PBEsol ΔSCF on r²SCAN+rVV10 geometries run on Mo(110), with half a layer of O in threefold hollows (2×1), surface Mo atom (bonded to O and 10 Mo, and to N of the adsorbate; 0.9 Å below the adsorbate-free surface's top heavy atom) beside intact adsorbed Hf(NEtMe)4, coverage 0.55 per nm² (remark: its lab check passed, but had no case like this; at best metastable, as a reacted form is lower) finished: EB(Mo 3d5/2) (EF = 0, calibrated to one experimental line) = 228.14 eV, Mo 3d5/2 BE shift from the substrate signal = 0.25 eV